Computed values

| Crystal | Symmetry | Case | Theory | Remark | Result |
|---|---|---|---|---|---|
| cubic Mo | Im-3m | C-N interstitial pair, 108 atoms in the defect-free supercell | DFT-r2SCAN | not checked against measurements; the interaction reaches far, so further shells and periodic images may matter | binding energy (of the most stable configuration found, positive if they attract) 0.374 eV |
| hexagonal Ru | P63/mmc | Mn_Ru-O_i pair, 96-site supercell, pair distance 1.77 Å, no shared host neighbors, O coordinated to 3 Ru | PBEsol on rescaled r²SCAN geometries | not checked against measurements; the functionals find different magnetic states | binding energy (positive if they attract) 1.081 eV |